DFT results

r2SCAN meta-GGA gives A-site-ordered perovskite Cu3AgV4O12 (remark: doubtful: the cell and its end members may not have kept one structure) an enthalpy of mixing ΔH_mix from the Im-3 end members CuVO3 and AgVO3 of -43.47 meV per atom.